Calculated properties

| compound | space group | case | theory | ΔHf [eV per atom] | experimental value |
|---|---|---|---|---|---|
| Zn2TeS | No. 92 | - | r2SCAN+rVV10 | -0.66 | - |
| TiSi2O5 | No. 12 | - | r2SCAN+U | -2.90 | - |
| Ga2AlSbTe6 | No. 1 | NM calculation | r2SCAN+rVV10 | -0.34 | - |
| FeScGaAlN4 | No. 164 | - | r²SCAN | -1.04 | - |
| PbSn3Te4 | No. 221 | - | r2SCAN+rVV10 | -0.33 | - |
| α-quartz SiO2 | - | - | r²SCAN | -3.02 | formation enthalpy = -910.7 kJ/mol (alpha quartz, single crystal, 298.15 K) |
| NiCr3O6 | No. 146 | - | HSE | -2.02 | - |
| TiWN3 | No. 10 | - | r²SCAN | -1.00 | - |